First-principles data

HSE06 gives the (110) surface plane of GdCu (Pm-3m, No. 221) (d_slab = 12.2 Å) a calculated band-gap energy of 0.0 eV.